Q: What does r²SCAN+rVV10 give for (cyclopentadienyl)trimethoxohafnium adsorbed on a full inhibitor layer of (dimethylamino)trimethylsilane (bound by SiMe3(NMe2) → SiC5H14N* + ½ H2; 1.9 per nm²), less one molecule per cell, on clean Ru(0001) (supercell area of 1.57 nm²) (remark: not checked against measurements)?
A: The molecular E_ads, negative for exothermic adsorption is -2.44 eV.

Task: estimate the HSE06-D3(BJ)//r²SCAN+rVV10 result for aniline adsorbed on β-Si₃N₄(0001) terminated with 6.0 Cl/nm² and 6.0 NH/nm² (supercell area of 1.50 nm²) (remark: not checked against measurements).
Answer: molecular E_ads, negative for exothermic adsorption -0.46 eV

Q: What does r²SCAN+rVV10 give for hexanethiol adsorbed on amorphous HfO2 with 6.7 OH per nm² (1.19 nm² cell) (remark: not checked against measurements; one patch of a glass that a learned potential made)?
A: The molecular E_ads, negative for exothermic adsorption is -1.24 eV.

Q: What does RPBE//r²SCAN+rVV10 give for (1-ethyl-1,4-cyclohexadiene)(ethylbenzene)ruthenium adsorbed on clean (100)-oriented TiN surface (supercell area of 1.16 nm²) (remark: not checked against measurements; a lower, reacted state exists; crowded by its periodic images)?
A: The molecular E_ads, negative for exothermic adsorption is 0.60 eV.